## reduced-density amorphous InGaZnO₄ (ρ = 4.75 g cm⁻³), O atom (of a hydroxyl; neighbours Ga at 1.87 Å (which has 4 O), Ga at 1.90 Å (4 O); H at 1.000 Å; 1.0 Å from the defect) at interstitial H (charge +1; as a hydroxyl; nearest metals Ga at 2.5 Å, Ga at 2.5 Å, Zn at 2.6 Å, In at 2.9 Å and In at 3.2 Å), 1 eV broadening, energy scale calibrated to ZnO's measured peak
LAK with a full core hole on r²SCAN geometries results
remark: such values missed their lab check; a learned potential made the glass; the structure isn't a minimum in HSE06
O K-edge absorption onset at a cross section of 0.25 Mb: 534.16 eV
O K-edge XAS intensity-weighted average energy (IWAE, 528–548 eV): 539.72 eV
photon energy hν of the single maximum in the O K-edge photoabsorption cross-section: 538.9 eV

## In-Ga-Zn oxide (amorphous, 10:1:1 metal atomic ratio), O atom (neighbours In at 2.07 Å (which has 4 O), In at 2.14 Å (5 O), In at 2.17 Å (5 O); 2.42 Å from the defect) at an O vacancy (charge 0; the missing O was bonded to 4 In; nearest metals In at 1.8 Å, In at 2.0 Å, In at 2.4 Å, In at 2.7 Å and In at 3.9 Å), 1 eV broadening, energy scale calibrated to ZnO's measured peak
r²SCAN with a full core hole results
remark: such values missed their lab check; a learned potential made the glass
O K-edge absorption onset at a cross section of 0.25 Mb: 530.80 eV
O K-edge XAS intensity-weighted average energy (IWAE, 528–548 eV): 538.01 eV
O K-edge XANES peak energy (peak 1 of 4): 532.6 eV
photon energy of O K-edge absorption peak 2 of 4: 536.8 eV
E_peak (O K-edge absorption, peak 3 of 4): 538.2 eV
O K-edge NEXAFS peak position (4th of 4): 539.9 eV